According to PET-OMat-S (machine-learned potential), YScAlN₃ (space group P3m1, #156) has a Voigt–Reuss–Hill shear modulus of 105.8 GPa, a Young's modulus E in the Hill approximation of 266.6 GPa, a C11 of 342.8 GPa, a C12 of 127.4 GPa, a C13 of 82.52 GPa and a C33 of 400.1 GPa.